Calculated properties

rutile tin dioxide, ($\mathrm{Zn_{Sn}}$ + $\mathrm{H_{i}}$) complex, charge 0, spin 1/2, about C1 symmetry, nucleus: Sn with 6 O at 2.05 to 2.08 Å, 4.8 Å from the atom with the most spin; PBEsol on HSE06 geometries (remark: the isotropic part lacks core polarization); isotropic component of the tin-119 hyperfine tensor 24.9 MHz; ¹¹⁹Sn dipolar hyperfine coupling T (A∥ = a$_{iso}$ + 2T) -0.36 MHz